Simulation summary

When a Fe-for-Co substitution in zirconium tantalum cobalt silicide (ZrTaCoSi2) (space group I-4m2) (1 in every 5 substituted) is calculated with PBEsol, the average DOS within approximately ±0.4 eV of the Fermi level is 0.794 states/eV per atom, the degree of spin polarisation around EF is 6.05 %, the total spin moment per cell is 7.891 μB and the maximum atom-resolved spin moment is 1.646 μB.

When Ge substituting for Sn in CdSnO3 (space group Pnma) (1 in 8) is calculated with mBEEF (remark: doubtful: it includes the strain energy of another functional's geometry), the substitution energy E_sub is 0.58 eV.

We ran r2SCAN+D3(BJ) on In6 S2 Se3 Te1 (space group Cm) and found that its formation energy is -0.65 eV per atom.

When the (11-20) surface of Sr2NiCuP2 (space group P-6m2) (7.9 Å film) is calculated with AM05, the E_vac − EF is 2.81 eV.

When a W-for-Sr substitution (5-fold site) in strontium oxide (Sr5O4) (space group I4/m) (1 in every 20 substituted) is calculated with AM05 (remark: doubtful: the moment doesn't fit the electron count, so bands are partly filled on this k-mesh), the total spin moment per cell is 3.341 μB and the maximum atom-resolved spin moment is 1.830 μB.

When Heusler MnCo2Si is calculated with LDA, the average DOS within approximately ±0.4 eV of the Fermi level is 0.507 states/eV per atom, the degree of spin polarisation around EF is 22.40 % and the maximum atom-resolved spin moment is 2.803 μB. Measurements on MnCo2Si (Fm-3m) find an ordered moment of 3.57 μB (Heusler, for Mn).

We ran PET-OMAD-S+D3(BJ) (machine-learned potential) on Be1 Cd4 S1 Se4 (space group R3m) and found that its wavenumber of the lowest-lying optical phonon at the Brillouin zone centre (negative if imaginary) is 22.94 cm^-1.

We ran r2SCAN on Mo5Al intermetallic (space group C2/m) and found that its computed energy gap is 0.00 eV.

We ran PET-OMAD-S+D3(BJ) (machine-learned potential) on tantalum molybdenum rhenium sulfide (TaMoReS6) (space group Cm) and found that its volume per atom is 16.5 Å^3/atom.

When LaY5AsP5 (space group P1) is calculated with PET-MAD-S 1.6 (machine-learned potential), the volume per atom is 24.0 Å^3/atom.

When barium strontium ruthenium oxide (BaSr2Ru3O9) (space group R3m) is calculated with HSE06 (remark: doubtful), the computed energy gap is 0.67 eV.

When Pt4CuAg3Bi8 intermetallic (space group P-3m1) is calculated with r2SCAN, the formation energy is -0.13 eV per atom.

When the (001) face of vanadium tin sulfide (VSnS4) (space group P2_1/c) (thickness t = 6.2 Å) is calculated with PBEsol, the γ_surf is 0.33 J/m^2.

We ran HSEsol on MgCu9In2 intermetallic (space group C2/m) and found that its average DOS within approximately ±0.4 eV of the Fermi level is 0.297 states/eV per atom.

We ran r2SCAN+D3(BJ)-ATM+SOC on the (100) surface of BaAu4As2 (space group C2/m) (8.0 Å film) (remark: doubtful: it includes the strain energy of another functional's geometry) and found that its γ_surf is 0.53 J/m^2.

When Zn5S4Te (space group I-4) is calculated with PBEsol, the bulk modulus B is 71 GPa.

We ran r2SCAN on a neutral Pd-on-Se antisite (3-fold site) in a sheet of palladium selenide (Pd2Se3) (supercell of 20 atoms) and found that its ionization potential (IP) is 4.95 eV.

We ran HSE06 on a Si-for-Ga substitution (site 3 of 3) in Al1 Ga3 N1 P3 (space group Pmm2) (1 in every 12 substituted) and found that its computed maximum gap around the Fermi energy is 1.468 eV and its computed HOMO-LUMO energy gap ΔEHL is 0.000 eV.

When an O-for-N substitution (site 7 of 7) in hafnium titanium nitride (Hf4Ti3N7) (space group R3m) (4.76% O doping) is calculated with PBEsol, the average DOS within approximately ±0.4 eV of the Fermi level is 0.362 states/eV per atom.

When a Ta-for-Ca substitution in CaCo5 intermetallic (space group P6/mmm) (1 in every 6 substituted) is calculated with PBEsol+DMFT, the maximum PM-phase persistent d-shell moment is 1.014 μB and the largest instantaneous d-electron local moment is 1.639 μB.

When a (001) film of Rb (about 11 Å thick, with Cs for the outermost Rb) is calculated with LDA (remark: doubtful), the average DOS within approximately ±0.2 eV of the Fermi level is 1.270 states/eV per atom.

We ran HSE06 on a sheet of CdHgTe2 and found that its computed maximum gap around the Fermi energy is 2.402 eV and its computed HOMO-LUMO energy gap ΔEHL is 2.402 eV.

We ran r2SCAN on Ge substituting for Li in ilmenite-type LiNbO3 (space group R-3) (1 in 8) and found that its total spin moment per cell is 1 μB and its maximum atom-resolved spin moment is 0.085 μB.

We ran HSE06 on a neutral Ca monovacancy in CaAuAl intermetallic (space group P31m) (supercell of 27 atoms) and found that its average DOS within approximately ±0.4 eV of the Fermi level is 0.380 states/eV per atom.